Calculated properties

At the PBEsol+DMFT level, TiMoCN (space group P31m) shows a largest lasting moment of a d shell in the paramagnet of 0.197 μB, a largest instantaneous moment of a d shell of 1.752 μB and a mass enhancement of the quasiparticles of 1.124.
According to PBEsol+DMFT, TiSi₂C₃ (space group Imm2, orthorhombic) has a largest lasting moment of a d shell in the paramagnet of 0.009 μB and a largest instantaneous moment of a d shell of 1.427 μB.